Simulation summary

Formula; Space group; Functional; Result
triclinic ordered LiTa0.5Nb0.5O3; P1, #1; DFT (r2SCAN); mean Nb–neighbor distance (6 nearest neighbors) 1.996 Å
monoclinic C6Hf4MoNb; C2/m, #12; DFT (r2SCAN); "mean Nb–neighbor distance (6 nearest neighbors) 2.250 Å; mean Mo–neighbor distance (6 nearest neighbors) 2.242 Å"
monoclinic ordered TaNbVAs0.5P2.5; Cm, #8; DFT (r2SCAN); "mean Nb–neighbor distance (6 nearest neighbors) 2.537 Å; mean V–neighbor distance (6 nearest neighbors) 2.459 Å"
monoclinic LuNbSe4; C2/c, #15; DFT (r2SCAN); mean Nb–neighbor distance (6 nearest neighbors) 2.598 Å
triclinic ordered BaGaTa0.5Nb0.5O5; P-1, #2; DFT (r2SCAN); mean Nb–neighbor distance (6 nearest neighbors) 1.994 Å
triclinic AgCl12NbTa; P1, #1; r2SCAN+D3(BJ); mean Nb–neighbor distance (6 nearest neighbors) 2.375 Å
monoclinic AsNb3P5Ta2V; Cm, #8; DFT (r2SCAN); "mean Nb–neighbor distance (6 nearest neighbors) 2.551 Å; mean V–neighbor distance (6 nearest neighbors) 2.469 Å"